Formula, Case, Functional, Remark, Result
α-cristobalite SiO2(101) slab with 4.9 Si-H terminations per nm² of surface, "reaction Mo(CO)6 → Mo(CO)5* + CO, 1.63 nm² cell", ωB97M-V//r2SCAN+rVV10, not checked against measurements, reaction energy from the separated reactants to the adsorbed products 0.61 eV; overall energy change of reaction from isolated reactants to isolated products 0.74 eV; energy required to desorb the gaseous product 0.13 eV
bare TiN(100) surface, "MoCl5 adsorbed on a full inhibitor layer of benzaldehyde (bound by benzaldehyde → benzaldehyde*; 2.2 per nm²), 1.78 nm² cell, gas at 10 Pa", transition-state theory on optB88-vdW//r2SCAN+rVV10, not checked against measurements; with estimated vibrations, "log10 of the fractional coverage of physisorbed or chemisorbed intact molecules in equilibrium with the gas at 400 °C, not counting reactions 0.0"
non-crystalline HfO2 with 6.7 surface OH groups per square nanometer, "HfCl4 adsorbed on a full inhibitor layer of trichloro(propyl)silane (bound by Si(nPr)Cl3 + H* → SiC3H7Cl2* + HCl; 2.5 per nm²), less one molecule per cell,, 1.19 nm² cell, gas at 10 Pa", transition-state theory on rev-vdW-DF2//r2SCAN+rVV10, not checked against measurements; one patch of a glass that a learned potential made; with estimated vibrations, "log10 of the fractional coverage of physisorbed or chemisorbed intact molecules in equilibrium with the gas at 250 °C, not counting reactions -0.3"